Calculated properties

We ran r2SCAN+rVV10 on palladium substituting for tantalum in zinc tantalum oxide (Zn₃Ta₂O₈) (space group C2/c) (1 in 4) (remark: doubtful: it includes the strain energy of another functional's geometry) and found that its substitution energy is 10.80 eV.

We ran DFT (PBEsol) on Cd substituting for In in SrHg2In2 (space group I4/mmm) (1 in 10) and found that its substitution energy is 0.07 eV.

We ran vdW-DF-C09 on hydrogen substituting for oxygen (site 2 of 3) in calcium selenite (space group P2₁/c) (1 in 24) (remark: doubtful: it includes the strain energy of another functional's geometry) and found that its substitution energy is 3.88 eV.

When tin substituting for silicon in iron iridium cobalt silicide (Fe₄IrCoSi₂) (space group P-4m2) (1 in 8) is calculated with mBEEF (remark: doubtful: it includes the strain energy of another functional's geometry), the substitution energy is 1.73 eV.

We ran HSE06 hybrid DFT on silicon substituting for arsenic (site 2 of 2) in Al5 As4 Sb1 (space group Cm) (1 in 12) (remark: doubtful: it includes the strain energy of another functional's geometry) and found that its substitution energy is 2.55 eV.

We ran r2SCAN+SOC on tellurium substituting for phosphorus (site 2 of 2) in orthorhombic cadmium diphosphide (1 in 16) and found that its substitution energy is 1.50 eV.

When Cd substituting for Ca (6-fold site) in Ca5Ir3O12 (space group P-62m) (1 in 10) is calculated with PET-OMAD-S (machine-learned potential), the substitution energy is 4.44 eV.

When germanium substituting for gallium (site 1 of 3) in indium gallium aluminum antimonide (In₃Ga₃Al₂Sb₈) (space group Cm) (1 in 9) is calculated with r2SCAN+rVV10+SOC (remark: doubtful: it includes the strain energy of another functional's geometry), the substitution energy is 1.03 eV.